InSnSb [P3m1], Pb substituting for In, 1 in 9; OFR2 (remark: doubtful: it includes the strain energy of another functional's geometry); substitution energy 0.3 eV
Hg5ZnTe6 [P3m1], Ag_Hg (site 3 of 5), 1 in 15; DFT (r2SCAN); substitution energy 0.4 eV
Sr2SnO4 [Cmce], Ga substituting for Sn, 1 in 4; WC (remark: doubtful: it includes the strain energy of another functional's geometry); substitution energy 1.0 eV
HfTa5C6 [C2/m], Sn_Ta (site 3 of 3), 1 in 15; DFT (r2SCAN); substitution energy 5.6 eV
IrCuAl6 [P4/mmm], Co_Cu, 1 in 4; DFT (r2SCAN); substitution energy -0.6 eV
Sc10In3Te3 [P-62m], Ga_In, 1 in 6; DFT (r2SCAN); substitution energy -0.4 eV
In3GaAl2Sb6 [Pmm2], P_Sb (site 3 of 4), 1 in 24; PET-OMAD-S (machine-learned potential); substitution energy -0.3 eV
Sr2OsO6 [P-3], Na_Sr, 1 in 6; WC (remark: doubtful: it includes the strain energy of another functional's geometry); substitution energy 5.1 eV
GeS2 [I-42d], W_Ge, 1 in 10; PET-OMat-S (machine-learned potential); substitution energy 0.9 eV
Zr3Ti3SiAs2 [P31m], P_As, 1 in 6; DFT (r2SCAN); substitution energy -0.4 eV
SiGe [P-6m2], As substituting for Ge (site 1 of 3), 1 in 24; DFT (LDA) (remark: doubtful: it includes the strain energy of another functional's geometry); substitution energy 0.3 eV
MgTiGa2 [P4/mmm], Cd_Mg, 1 in 8; DFT (r2SCAN); substitution energy 0.4 eV